Calculated properties

[GGA-PBEsol] CW [P-6m2, No. 187], randomly distributed F_C substitutional defects, defect-to-lattice-site ratio 11.8:100, corresponding to 24% of the carbon positions (remark: many defects may have changed form on relaxing): minimum F–F nearest-neighbor distance = 2.16 angstrom, d_min(F–C) = 2.40 angstrom, d_min(F–W) = 1.99 angstrom, minimum C–C nearest-neighbor distance = 2.66 angstrom, d_min(C–W) = 1.91 angstrom, minimum W–W nearest-neighbor distance = 2.34 angstrom